Simulation summary

Q: What does r²SCAN give for AlAgSr in #46?
A: The calculated density is 4.87 g/cc, the ΔE vs. competing phases is 27 meV per atom, the cohesive energy E_c is 3.02 eV per atom and the D(E_F) is 0.44 per eV per atom.